Simulation summary

| formula | system | theory | remark | principal ¹¹B hyperfine coupling constant of smallest magnitude [MHz] | ¹¹B principal hyperfine component A2 (intermediate in magnitude) [MHz] | largest-magnitude principal value of the ¹¹B hyperfine tensor [MHz] | part of the ¹¹B hyperfine constant a_iso due to core-electron spin polarization [MHz] |
|---|---|---|---|---|---|---|---|
| c-BN | complex of a carbon substitutional on boron and a nitrogen vacancy, charge +1, spin 1/2, about C3v symmetry, nucleus: B with 4 N at 1.55 to 1.59 Å, 2.54 Å from the atom with the most spin, mean of 6 alike | hybrid DFT (HSE06) | in a test radical the isotropic part was over 25% off the all-electron value | 0.27 | 0.56 | 3.62 | -0.21 |